Simulation summary

- adsorbate-free Cu(111) against model SiOCH (methylated a-SiO2, 2.8 Si-bound CH3 and 1.4 OH per square nanometre), initial uptake of bis(ethylcyclopentadienyl)ruthenium after the inhibitor butanethiol (100 Pa; a layer with a one-molecule gap in each cell wherever it stays), under 10 Pa of precursor: transition-state theory on optB88-vdW//r2SCAN+rVV10 (no better than guessing on published processes) (remark: r2SCAN+rVV10 missed its lab check on sticking probabilities; first steps on ideal surfaces, not a film's selectivity; one patch of a glass that a learned potential made; the slab may have a lower form; this approach missed its lab check on selectivity; uptake on Cu(111) may be too high; uptake on SiOCH may be too high) log10 uptake rate on Cu(111) minus log10 uptake rate on SiOCH at 250 °C -4.0